compound, symmetry, method, average DOS within approximately ±0.2 eV of the Fermi level [states/eV per atom], Hill-averaged shear modulus GH [GPa], Young's modulus (Voigt–Reuss–Hill average) [GPa], single-crystal elastic constant C11 [GPa], single-crystal elastic constant C12 [GPa], single-crystal elastic constant C13 [GPa]
Sn2PtLaSi, I4mm, r2SCAN meta-GGA, 0.263, 33.69, 90.13, 121.0, 77.45, 73.63